Simulation summary

## BeZnSn2As4 [I-42m], (110) surface, ending in half a plane of As over 2 Sn
r2SCAN results
workfunction: 4.58 eV

## (100) Ba2Ir2InSn3 surface [Cm], top layer half a layer of Ba, then InSn
r2SCAN results
workfunction: 2.74 eV